Formula & Space group & System & Functional & Remark & Result \\
\hline
MgZn$_{2}$O$_{3}$ & #186 & neutral $\mathrm{Zn_{Mg}}$, 48-atom cell, from the pure elements & BLYP & doubtful: it includes the strain energy of another functional's geometry & defect formation energy 2.51 eV \\
Y2GeSiO7 & Cm & - & PBE & - & lattice constant a 6.981 Å; lattice constant b 9.151 Å; lattice constant c 4.894 Å \\
TiVWN$_{3}$ & #38 & (010) face, 8.5 Å film & PBE & - & work function 4.13 eV \\
copper chromium diselenide (CuCrSe$_{2}$) & #160 & (11-20) face, 5.5 Å film & vdW-DF2 & doubtful: it includes the strain energy of another functional's geometry & surface energy 0.45 J/m2 \\